DFT results

compound, case, theory, remark, log10 of the rate constant (s⁻¹) for reaction from the adsorbed state at 100 °C, log10 of the rate constant (s⁻¹) for reaction from the adsorbed state at 200 °C, log10 of the rate constant (s⁻¹) for reaction from the adsorbed state at 300 °C, log10 of the rate constant (s⁻¹) for reaction from the adsorbed state at 400 °C
bare α-Al2O3(0001), "reaction SiH2(NHtBu)2 → SiH2(NHtBu)* + NHtBu* (dissociative adsorption), lateral cell size 1.37 nm²", transition-state theory on RPBE//r²SCAN+rVV10, r2SCAN+rVV10 missed its lab check on barriers, 6.1, 7.6, 8.6, 9.3